Simulation summary

Cs2Na3LiSbAs [Pm] / PBEsol+D3 / conduction-band effective mass: 0.11 m₀
Sr2Cu2Ag [Immm] / PET-OMAD-S (machine-learned potential) / arithmetic mean of the Voigt and Reuss shear moduli: 22.96 GPa / Young's modulus E in the Hill approximation: 58.54 GPa / ν_H: 0.275 / longitudinal wave speed c_L in a polycrystal: 3.542 km s⁻¹ / isotropic aggregate V_S: 1.973 km s⁻¹ / Θ_D (elastic): 229.7 K
ordered Sn0.375Ge0.625 [Cm], +2% biaxial strain parallel to (001) / HSE06 / mean atomic volume: 28.0 Å³ per atom
ScPd2Ag [P4/mmm], on the lattice of ScPd2Cu / HSE06 / lowest optical phonon frequency at Γ (imaginary shown as negative): 146.1 1/cm